{"formula": "α-cristobalite SiO₂(101) slab bearing 4.9 single silanols (≡Si-OH) per square nanometer of surface", "case": "band of the rock of CH3 bonded to Si (mixed with the antisymmetric Si-C stretch of CH3 bonded to Si; the 2nd highest in wavenumber of 3 such; 2 modes per cell) at the reacting site before the step O-SiMe3* + AlMe2(OiPr) → O-AlMe(OiPr)* + SiMe4 (earlier: SiMe3(NMe2) binds at O-H and loses NMe2 as HNMe2), computational cell 1.6 nm² in area", "xc": "r²SCAN+rVV10", "remark": "such values missed their lab check in r2SCAN+rVV10", "intensity-weighted average harmonic wavenumber [cm^-1]": 763, "harmonic wavenumber after deuteration (H → D) [cm^-1]": 622}